Computed values

Mn2FeIr (#123) by r²SCAN => magnetization allowing for noncollinear spins 0.30 T, stabilisation of the most favourable collinear or non-collinear magnetic structure with respect to FM 250 meV per magnetic atom